clean TiN(100), reaction MoOCl4 → MoOCl3* + Cl* at a full inhibitor layer of butanethiol (bound by BuSH → C4H9S* + ½ H2; 5.6 per nm²), less one molecule per cell,, surface cell area 1.78 nm², p = 10 Pa / transition-state theory on rev-vdW-DF2//r²SCAN+rVV10 (remark: not checked against measurements; from a constrained structure, not a true saddle; the adsorbed precursor is ionized, so this holds only at about one per cell; the inhibitors move aside, over an unknown barrier; the reference layer relaxed to a lower form; the top may be a constrained point on the way into the layer; with estimated vibrations) / Arrhenius E_a of the reaction from the adsorbed state at 400 °C: 0.33 eV / log10 of the rate constant from the adsorbed state in s⁻¹ at 400 °C: 9.7 / log10 of forward reaction events per site per second at 400 °C, disregarding the reverse reaction: 3.0
solution-phase reaction HCl + InCl2(SbH2)(H2O) → InCl3(H2O) + SbH3 (solvent: water), solutes in molecular (undissociated) form, 1 M in pure water, implicit solvation only / ωB97M-V/C-PCM//B3LYP-D4 (remark: checked against only a few measurements) / ΔG_rxn at 25 °C: -14.1 kJ/mol
the 180° domain wall on (31-40) in wurtzite BeO, an IDB* with a kink every 3½ cells, whose step moves those kinks, at -4% biaxial strain across the polar axis / r²SCAN+rVV10 (remark: not checked against measurements) / DW energy: 300.7 mJ/m² / domain-wall migration barrier per unit area: 188.4 mJ/m² / zero-barrier field for rigid domain-wall motion at 0 K: 40 MV/cm / difference in polarization between the domains on either side of the wall: 275.4 μC/cm²
reaction Rh(acac)(CO)2* + H* → Rh(CO)2* + Hacac* on Rh(111), Hacac: acetylacetone (enol), acac: acetylacetonate / optB88-vdW//rev-vdW-DF2 (remark: the same calculation in rev-vdW-DF2 missed its lab check; the saddle is only one stage's, and another may be higher; DFT didn't follow the whole path) / reaction barrier referenced to the separately adsorbed reactants: 1.30 eV